Relaxed structures from a DFT study of randomly placed Cl atoms on Al sites in Al3Sc (Pm-3m); 12.0 per 100 lattice sites, or 16% of the Al sites

They can include metastable forms, forms that only their symmetry keeps from distorting, and reference structures, such as a clean host or a free molecule. Many lattices were held, and may come from another functional. Learned potentials proposed many of the starting structures, and made any amorphous part.

A periodic cell (131 Al, 25 Cl and 52 Sc atoms), relaxed in PBEsol with the lattice free:
208
Lattice="-0.0818 8.2288 -12.4573 -0.0216 12.3967 8.3404 16.7827 -0.0702 0.0621" pbc="T T T"
Al 2.061 8.137 -10.587
Al 10.347 8.166 -10.482
Al 0.091 10.177 -10.544
Al 12.367 10.15 -10.495
Al 6.203 8.214 -10.409
Al 14.673 8.213 -10.371
Al 4.14 10.224 -10.401
Al 8.285 10.196 -10.439
Cl 14.592 10.614 -8.818
Al 1.952 10.14 -8.484
Al 10.485 10.274 -8.461
Al 14.597 6.137 -8.359
Sc 0.04 8.027 -8.429
Al 6.29 10.182 -8.358
Sc -0.032 12.168 -8.363
Sc 8.38 12.19 -8.393
Sc 12.556 12.217 -8.373
Al 6.25 6.301 -8.294
Sc 12.282 7.96 -8.27
Sc 4.08 8.195 -8.338
Sc 8.463 8.216 -8.286
Sc 4.188 12.148 -8.282
Al 2.11 14.224 -8.264
Al 14.746 14.152 -8.122
Cl 10.541 5.688 -7.866
Cl 1.975 6.183 -7.762
Cl 10.072 15.613 -6.952
Cl 10.427 8.224 -6.298
Al 14.518 8.24 -6.289
Al 16.681 10.075 -6.285
Al 8.419 10.389 -6.259
Al 10.57 12.236 -6.283
Al 1.967 12.266 -6.332
Al 6.343 12.258 -6.315
Al 4.183 14.292 -6.311
Al 2.039 16.376 -6.267
Al 6.111 16.607 -6.336
Al 6.207 4.098 -6.2
Al 1.948 8.066 -6.159
Al 6.356 8.363 -6.243
Al 12.61 10.258 -6.226
Al 14.749 12.165 -6.158
Al 12.824 14.2 -6.226
Al 0.06 14.257 -6.242
Al 12.877 6.021 -6.075
Al 8.001 6.149 -6.131
Al 16.311 6.209 -6.088
Al 14.894 16.098 -6.136
Al 4.508 6.401 -6.034
Cl 3.743 10.699 -5.817
Cl 2.118 4.059 -5.657
Cl 11.632 17.715 -5.663
Cl 7.831 14.262 -5.541
Al 2.301 14.179 -4.349
Al 14.807 14.162 -4.26
Sc 8.572 8.233 -4.204
Sc 4.108 8.542 -4.203
Al 6.453 10.172 -4.241
Al 14.595 10.157 -4.241
Sc 0.114 12.174 -4.155
Sc 8.461 12.303 -4.157
Sc 4.106 16.443 -4.2
Al 1.987 18.43 -4.241
Sc 12.529 3.972 -4.125
Sc 4.215 4.214 -4.084
Sc 8.285 4.181 -4.123
Sc 16.727 4.158 -4.095
Al 10.48 6 -4.054
Sc 12.494 8.16 -4.104
Sc 16.674 8.165 -4.105
Sc 12.608 12.306 -4.129
Cl 10.321 15.33 -4.068
Al 6.106 18.557 -4.113
Al 10.097 18.58 -4.061
Al 14.594 6.114 -3.975
Al 6.311 6.338 -4.036
Al 10.551 10.376 -4.042
Sc 4.535 12.414 -3.975
Sc 12.735 16.066 -4.018
Sc 0.139 16.178 -4.031
Sc 7.954 16.359 -4.038
Cl 13.857 18.419 -3.89
Al 2.086 6.393 -3.823
Cl 1.686 10.053 -3.649
Cl 5.772 14.668 -3.477
Cl 6.664 12.133 -2.35
Cl 12.146 14.061 -2.195
Cl 0.342 14.164 -2.211
Al 16.693 18.384 -2.165
Al 4.282 2.194 -2.067
Al 16.605 2.181 -2.071
Al 2.024 4.072 -2.076
Al 10.499 8.17 -2.05
Al 6.418 8.347 -2.095
Al 10.237 16.668 -2.099
Al 12.305 18.429 -2.074
Al 4.125 18.616 -2.132
Al 8.173 18.621 -2.084
Al 12.706 1.968 -1.994
Al 8.285 2.051 -2.048
Al 6.365 4.053 -2.047
Al 10.422 4.141 -1.99
Al 14.617 4.089 -2.05
Al 12.544 6.107 -2.047
Al 8.374 6.195 -2.034
Al 16.619 6.182 -2.019
Al 14.615 8.166 -1.99
Al 8.542 10.129 -2.049
Al 12.572 10.301 -1.995
Al 10.345 12.212 -2.006
Al 2.504 12.419 -2.046
Al 14.469 12.539 -1.986
Al 2.183 16.707 -2.031
Al 1.993 8.432 -1.876
Al 4.326 10.251 -1.909
Al 14.75 16.282 -1.902
Cl 16.322 11.039 -1.826
Al 8.424 14.482 -1.842
Al 6.133 16.727 -1.807
Al 4.018 14.619 -1.747
Cl 4.426 6.129 -1.553
Al 10.428 1.992 -0.068
Al 14.622 6.111 -0.063
Al 6.287 2.03 0.006
Al 2.165 2.181 0.035
Sc 12.559 4.022 -0.008
Sc 16.741 4.038 0.039
Sc 4.256 4.108 0.014
Sc 8.355 4.087 0.012
Al 10.454 6.149 -0.003
Sc 4.318 8.192 0.023
Sc 12.541 8.226 0.01
Al 10.401 10.267 0.009
Al 14.688 10.348 0.034
Al 2.088 10.419 0.046
Sc 8.302 12.375 0.003
Sc 0.167 12.626 0.042
Sc 12.554 16.465 0.013
Sc 8.295 16.578 0.045
Al 14.69 1.967 0.073
Cl 2.077 6.921 0.122
Sc 8.353 8.219 0.059
Al 6.275 10.277 0.127
Sc 12.476 12.338 0.074
Al 14.681 14.441 0.125
Al 6.221 14.512 0.082
Sc 0.011 16.719 0.079
Al 6.425 6.154 0.182
Sc 4.148 12.404 0.153
Al 10.331 14.434 0.223
Sc 4.083 16.757 0.153
Sc 16.633 8.128 0.275
Al 2.184 14.569 0.33
Cl 13.049 10.29 1.747
Al 10.467 3.969 1.965
Al 14.645 4.204 1.955
Al 12.455 6.101 2.047
Al 10.356 12.305 2.023
Al 12.651 14.393 1.984
Al 6.312 4.015 2.083
Al 2.16 4.076 2.052
Al 0.051 5.977 2.142
Al 8.468 6.135 2.128
Al 10.468 8.213 2.083
Al 6.23 8.262 2.104
Al 4.298 10.416 2.137
Al 8.291 10.357 2.075
Al 16.58 10.446 2.085
Al 6.27 12.422 2.076
Al 14.793 12.541 2.079
Al 4.324 14.447 2.149
Al 8.246 14.467 2.101
Al 16.655 14.476 2.13
Al 4.346 6.058 2.178
Al 2.084 12.398 2.204
Al 10.419 16.381 2.237
Al 14.675 16.412 2.164
Cl 2.149 8.832 2.521
Cl 14.41 7.897 2.96
Al 10.539 5.868 3.898
Sc 0.116 8.132 4.015
Al 10.291 10.438 4.033
Al 6.346 6.115 4.094
Sc 4.172 8.163 4.126
Sc 8.319 8.326 4.078
Sc 12.535 12.347 4.092
Sc -0.038 12.488 4.14
Al 6.193 10.342 4.15
Sc 8.257 12.39 4.181
Sc 4.168 12.456 4.216
Al 14.622 14.402 4.206
Al 2.063 14.52 4.203
Al 6.3 14.484 4.2
Cl 10.688 14.204 4.346
Al 2.01 10.405 4.359
Sc 12.347 8.312 4.542
Cl 13.84 10.37 4.844
Cl 1.81 12.59 6.068
Al 4.163 10.26 6.189
Al 8.259 10.278 6.239
Al 6.197 12.349 6.231
Al 16.663 10.005 6.31
Al 10.375 12.321 6.275
Al 14.752 12.5 6.292
Sc 0.075 12.399 8.172
Sc 4.152 12.401 8.232
Sc 8.278 12.386 8.257
Sc 12.524 12.365 8.3

A periodic cell (131 Al, 25 Cl and 52 Sc atoms), relaxed in PBEsol with the lattice free:
208
Lattice="-12.5658 -8.3046 -4.0995 -8.419 4.1865 12.3555 -4.2173 12.5136 -8.2271" pbc="T T T"
Cl -15.702 4.18 -10.327
Al -12.78 6.235 -10.065
Cl -14.169 2.286 -8.564
Al -6.251 10.354 -8.337
Al -10.51 6.237 -8.234
Sc -8.363 8.241 -8.232
Sc -12.557 8.468 -8.064
Sc -16.727 4.123 -8.041
Sc -12.592 4.235 -8.028
Al -14.585 6.301 -7.899
Al -8.121 10.404 -6.318
Al -10.38 0.127 -6.211
Al -8.382 2.114 -6.163
Al -20.713 6.267 -6.166
Al -16.758 6.353 -6.167
Al -10.345 8.066 -6.188
Al -14.775 8.479 -6.196
Al -4.411 10.305 -6.224
Cl -13.065 -2.023 -6.106
Al -14.884 0.167 -6.138
Al -10.432 4.177 -6.109
Al -8.404 6.243 -6.089
Al -6.327 8.242 -6.146
Al -12.423 2.139 -6.047
Al -16.757 2.212 -6.015
Al -18.803 4.21 -6.033
Al -14.681 4.265 -5.966
Al -12.529 6.419 -5.968
Al -6.357 12.378 -5.95
Cl -10.17 9.767 -4.513
Al -10.321 -1.879 -4.397
Sc -12.633 -0.064 -4.266
Al -2.233 6.425 -4.252
Al -14.662 2.049 -4.151
Al -10.417 6.118 -4.16
Al -6.255 6.09 -4.221
Al -14.722 6.507 -4.193
Sc -16.88 8.441 -4.184
Sc -12.325 -3.935 -4.078
Sc -16.838 0.04 -4.087
Sc -8.259 0.085 -4.062
Al -10.493 2.087 -4.11
Al -6.195 2.094 -4.111
Sc -4.084 4.27 -4.09
Al -18.865 6.361 -4.096
Sc -12.664 8.718 -4.123
Al -18.802 2.244 -4.016
Sc -8.32 4.111 -4.047
Sc -12.597 4.223 -4.049
Sc -16.718 4.336 -3.978
Sc -4.359 8.291 -4.048
Al -6.27 10.462 -4.038
Sc -8.351 12.535 -3.995
Al -14.806 -2.052 -3.873
Sc -8.134 8.253 -3.803
Cl -10.048 -3.591 -2.611
Cl -11.008 7.832 -2.436
Al -10.584 -0.15 -2.281
Al -12.658 2.057 -2.198
Al -10.49 4.209 -2.165
Al -18.99 8.405 -2.22
Al -17.027 10.474 -2.186
Cl -11.974 10.772 -2.174
Cl -12.196 -5.449 -2.079
Cl -7.919 1.996 -2.06
Al -4.154 2.08 -2.124
Al -20.968 6.348 -2.068
Al -14.838 8.545 -2.107
Cl -15.207 -4.643 -2.003
Al -12.76 -1.884 -2.016
Al -8.238 -1.907 -2.011
Al -18.832 0.07 -2.011
Al -14.718 0.129 -1.997
Al -16.913 1.991 -1.984
Al -18.864 4.271 -2.006
Al -6.102 4.321 -2.007
Al -3.981 6.143 -1.986
Al -16.876 6.466 -2.011
Cl -6.109 7.977 -1.991
Al -6.346 -4.005 -1.851
Al -16.833 -1.937 -1.931
Al -6.098 -0.159 -1.93
Cl -15.285 3.742 -1.923
Al -8.329 5.981 -1.87
Al -8.257 10.538 -1.922
Al -10.348 12.733 -1.911
Al -2.153 3.964 -1.831
Cl -13.235 5.764 -1.675
Sc -12.338 7.831 -0.365
Cl -10.403 2.175 -0.337
Al -15.101 10.483 -0.203
Sc -12.621 -4.054 -0.088
Sc -3.928 0.031 -0.104
Sc -8.596 0.212 -0.136
Al -23.03 6.245 -0.11
Sc -20.971 8.49 -0.108
Sc -12.659 12.399 -0.057
Sc -16.673 -4.165 0.036
Al -14.644 -1.911 -0.015
Al -10.572 -1.95 -0.044
Sc -12.464 0.163 -0.011
Sc -8.309 3.784 -0.03
Sc -20.966 4.258 0.042
Al -18.959 6.394 -0.035
Sc -8.265 8.331 -0.049
Sc -17.017 8.504 -0.03
Al -5.963 -2.072 0.056
Sc -16.846 0.078 0.137
Al -14.598 2.029 0.125
Al -6.053 1.993 0.075
Al -18.866 2.219 0.067
Sc -12.388 4.118 0.114
Sc -4.234 4.187 0.114
Sc -16.861 4.283 0.056
Al -10.279 5.93 0.105
Al -14.815 6.362 0.118
Al -10.127 10.476 0.057
Sc -8.323 12.62 0.054
Al -14.54 -6.387 0.177
Al -10.537 14.454 0.192
Al -6.366 6.071 0.279
Cl -19.083 10.422 0.421
Cl -1.749 1.326 0.553
Cl -12.907 10.01 0.813
Cl -7.857 -1.807 1.436
Cl -17.397 -2.265 1.63
Al -20.975 6.355 1.938
Al -12.645 14.458 1.937
Al -14.603 -4.142 1.983
Al -12.597 -1.973 2.017
Al -14.66 0.03 2.031
Al -14.611 4.111 1.956
Al -23.16 4.212 1.994
Al -14.605 8.448 1.996
Al -10.633 8.594 1.989
Al -14.78 12.538 2.016
Al -16.808 2.204 2.077
Al -18.987 4.312 2.134
Al -12.57 6.296 2.091
Cl -8.906 6.866 2.119
Al -8.303 10.501 2.115
Al -10.474 12.437 2.085
Al -10.525 0.04 2.19
Al -19.004 0.306 2.153
Al -4.338 1.969 2.176
Al -12.626 2.064 2.154
Al -21.001 2.274 2.157
Al -19.064 8.311 2.218
Al -16.688 10.39 2.156
Al -8.482 2.147 2.278
Al -10.436 4.145 2.302
Al -6.357 4.097 2.252
Cl -16.392 6.479 2.382
Cl -6.329 0.191 2.829
Sc -16.885 -4.078 3.848
Al -14.746 -2.033 3.932
Sc -16.8 0.121 4.03
Al -6.497 6.265 3.99
Al -10.655 -1.978 4.121
Sc -12.688 0.029 4.117
Al -14.728 2.102 4.076
Sc -12.674 4.139 4.11
Sc -16.755 4.276 4.066
Al -14.647 6.251 4.14
Sc -12.601 8.348 4.149
Sc -16.865 8.356 4.129
Al -14.673 10.411 4.095
Al -10.511 10.479 4.092
Sc -12.627 12.525 4.077
Al -10.622 2.035 4.191
Al -18.835 2.244 4.183
Sc -21.075 4.263 4.242
Al -18.978 6.314 4.198
Al -10.508 6.296 4.186
Sc -8.377 8.492 4.171
Al -19.01 -1.865 4.29
Sc -8.521 0.023 4.332
Sc -21.028 0.299 4.276
Al -6.307 2.113 4.322
Sc -8.486 4.059 4.486
Al -16.778 -2.043 5.911
Cl -11.034 4.776 6.007
Al -18.798 -4.168 6.054
Al -14.752 0.096 6.054
Al -14.867 8.509 6.118
Al -12.625 10.468 6.104
Al -20.973 -1.918 6.22
Al -10.729 -0.004 6.242
Al -18.761 0.144 6.168
Al -12.686 2.018 6.209
Al -16.718 2.126 6.165
Al -14.729 4.059 6.163
Al -8.347 6.48 6.229
Al -10.405 8.515 6.19
Al -8.762 1.919 6.318
Cl -13.067 6.866 6.316
Cl -6.52 3.669 6.412
Al -18.799 -2.077 7.864
Sc -16.633 -0.18 8.214
Sc -12.623 4.145 8.19
Sc -8.343 4.202 8.195
Sc -12.867 -0.098 8.278
Al -14.731 2.047 8.27
Al -10.594 2.041 8.251
Al -10.394 6.388 8.358
Al -10.48 4.116 10.068
Al -12.55 2.041 10.264
Sc -8.353 4.018 12.043

A periodic cell (131 Al, 25 Cl and 52 Sc atoms), relaxed in PBEsol with the lattice free:
208
Lattice="-4.1701 12.3827 0.0028 -0.073 -0.0278 -16.7967 -16.6523 -4.1181 -0.0802" pbc="T T T"
Sc -16.66 -0.077 -16.867
Sc -12.613 -0.07 -16.81
Sc -4.356 -0.096 -16.774
Sc -8.284 -0.028 -16.789
Sc -16.729 4.058 -16.826
Sc -8.469 4.059 -16.811
Sc -4.206 4.088 -16.772
Al -6.306 2.089 -16.739
Al -18.653 6.139 -16.668
Sc -8.761 8.439 -16.713
Sc -4.27 8.405 -16.727
Al -6.548 10.253 -16.634
Cl -10.356 5.983 -16.359
Cl -18.242 1.952 -16.277
Cl -14.563 8.571 -15.438
Al -10.421 -0.15 -14.808
Al -2.216 0.133 -14.758
Cl -12.765 1.689 -14.812
Al -14.528 4.014 -14.83
Al -4.649 6.323 -14.766
Al -18.783 8.216 -14.793
Al -12.741 -2.059 -14.711
Al -14.69 0.031 -14.726
Al -8.408 2.04 -14.721
Al -4.403 1.972 -14.722
Cl -2.809 3.855 -14.677
Al -6.375 4.119 -14.702
Al -4.321 10.387 -14.662
Al -8.346 -2.018 -14.638
Cl -16.707 -1.454 -14.635
Al -6.38 0.046 -14.612
Al -16.552 2.165 -14.581
Al -10.49 3.936 -14.62
Al -18.912 4.291 -14.582
Al -12.643 6.133 -14.608
Al -6.482 8.313 -14.644
Al -8.326 6.153 -14.513
Al -10.596 8.422 -14.53
Al -8.454 10.364 -14.528
Cl -16.051 6.285 -14.205
Sc -16.738 -4.028 -12.752
Al -2.208 6.218 -12.774
Al -6.362 10.514 -12.78
Al -10.509 -2.09 -12.662
Sc -12.579 0.011 -12.681
Sc -4.237 0.121 -12.658
Al -6.36 2.083 -12.66
Sc -16.696 4.284 -12.689
Al -10.484 6.075 -12.691
Al -18.911 6.313 -12.662
Sc -8.474 0.012 -12.637
Sc -16.666 0.1 -12.607
Al -10.472 2.035 -12.57
Sc -12.545 4.124 -12.611
Sc -8.435 4.059 -12.629
Sc -4.29 4.122 -12.602
Al -6.364 6.113 -12.574
Sc -16.753 8.261 -12.619
Sc -4.404 8.307 -12.563
Al -10.49 10.505 -12.621
Al -14.669 2.155 -12.503
Sc -8.531 8.195 -12.545
Al -14.558 -2.05 -12.442
Al -14.438 6.237 -12.426
Sc -12.397 8.269 -12.431
Al -2.203 2.049 -12.349
Cl -6.714 8.937 -10.942
Al -16.685 -2.034 -10.68
Cl -18.283 3.909 -10.685
Al -2.156 4.34 -10.685
Cl -10.191 8.822 -10.662
Al -8.679 -1.949 -10.61
Al -14.592 0.034 -10.55
Al -10.543 0.006 -10.589
Al -6.349 0.13 -10.612
Al -16.582 2.04 -10.591
Al -8.434 2.022 -10.58
Al -4.314 2.017 -10.558
Al -12.573 2.065 -10.616
Al -10.47 4.095 -10.559
Al -6.355 4.058 -10.566
Al -14.61 4.184 -10.566
Al -8.407 6.023 -10.56
Al -4.382 6.185 -10.586
Al -18.782 8.271 -10.552
Al -14.616 8.284 -10.578
Al -12.475 -2.05 -10.521
Al -12.466 6.141 -10.479
Al -16.625 6.332 -10.546
Al -4.071 10.482 -10.493
Al -2.026 0.076 -10.437
Cl -8.428 10.999 -9.438
Sc -8.311 8.32 -8.806
Al -14.707 -2.061 -8.73
Sc -16.756 -0.007 -8.629
Al -14.645 2.12 -8.583
Sc -4.189 4.079 -8.617
Sc -16.702 4.163 -8.567
Al -6.32 6.109 -8.58
Sc -12.565 0.028 -8.513
Sc -8.456 -0.01 -8.519
Al -10.509 2.026 -8.549
Sc -8.392 4.007 -8.519
Sc -12.54 4.077 -8.504
Al -14.609 6.18 -8.516
Al -10.421 6.178 -8.499
Sc -4.177 8.207 -8.524
Sc -12.521 8.312 -8.538
Sc -16.662 -4.058 -8.417
Al -10.483 -2.042 -8.435
Al -6.278 1.99 -8.434
Al -2.133 6.111 -8.351
Al -18.777 6.254 -8.405
Sc -16.686 8.269 -8.44
Cl -10.963 10.403 -8.14
Sc -3.766 0.578 -7.969
Cl -2.158 2.577 -7.958
Cl -6.232 9.588 -7.991
Al -16.561 2.033 -6.57
Al -8.57 2.004 -6.553
Al -18.702 4.08 -6.608
Al -8.381 6.142 -6.572
Al -6.31 -0.055 -6.466
Al -14.617 4.087 -6.45
Al -10.42 4.129 -6.485
Al -6.27 4.25 -6.543
Al -4.215 6.022 -6.51
Al -12.455 6.162 -6.549
Al -14.528 8.129 -6.453
Al -10.375 8.17 -6.481
Al -10.469 -0.043 -6.411
Al -12.419 2.109 -6.431
Al -16.618 6.104 -6.403
Al -8.523 -2.063 -6.288
Cl -13.991 0.077 -6.347
Al -6.23 7.838 -6.257
Al -18.856 8.027 -6.268
Al -8.389 10.334 -6.261
Cl -12.905 -2.721 -6.237
Al -1.95 4.273 -6.244
Al -16.42 -2.148 -6.146
Al -1.75 -0.284 -6.124
Al -4.003 10.11 -6.128
Cl -3.906 1.9 -5.65
Cl -6.706 1.795 -4.845
Al -10.453 6.125 -4.567
Al -10.408 2.158 -4.457
Sc -12.513 4.056 -4.386
Sc -8.248 4.061 -4.359
Sc -12.481 8.21 -4.415
Sc -8.44 8.201 -4.402
Al -6.182 9.965 -4.389
Al -10.448 -2.254 -4.276
Sc -8.409 -0.047 -4.268
Sc -16.764 3.922 -4.333
Al -18.594 6.012 -4.319
Sc -3.913 7.882 -4.328
Al -10.418 10.369 -4.274
Sc -3.993 -0.174 -4.214
Sc -12.533 0.032 -4.226
Cl -18.586 1.968 -4.23
Al -14.618 2.135 -4.156
Sc -3.989 4.26 -4.159
Sc -16.614 8.089 -4.227
Sc -16.679 0.015 -4.147
Al -14.688 -2.14 -4.003
Al -1.904 1.982 -3.99
Sc -4.113 12.139 -3.978
Cl -14.066 6.168 -3.936
Cl -6.946 6.273 -3.559
Cl -10.447 0.306 -2.709
Al -10.466 8.325 -2.361
Al -6.246 0.16 -2.298
Al -10.431 3.918 -2.309
Al -9.027 6.144 -2.291
Al -12.566 10.225 -2.283
Al -12.508 -2.13 -2.2
Al -12.142 6.132 -2.222
Al -6.021 8.41 -2.162
Al -8.121 10.181 -2.234
Al -14.514 -0.035 -2.148
Al -16.531 2.034 -2.087
Al -4.078 1.971 -2.103
Al -12.632 2.125 -2.087
Al -8.26 2.134 -2.076
Al -6.055 3.798 -2.122
Al -14.593 4.02 -2.124
Al -18.664 4.058 -2.06
Al -16.737 6.1 -2.081
Al -18.597 8.244 -2.12
Al -14.549 8.315 -2.131
Al -16.608 -2.189 -2.037
Al -2.184 -0.044 -2.043
Al -2.041 3.974 -1.944
Al -4.161 6.244 -1.881
Cl -4.1 10.307 -1.909
Cl -7.361 6.383 -0.564
Al -14.433 6.104 -0.379
Cl -10.388 10.67 -0.393
Al -10.331 -1.929 -0.281
Al -2.105 1.902 -0.15
Al -14.628 2.058 -0.165
Al -14.514 -2.168 -0.141
Al -10.367 2.054 -0.126
Sc -12.406 4.194 -0.101
Sc -16.592 8.22 -0.086
Sc -12.316 8.16 -0.065
Sc -4.175 12.188 -0.051
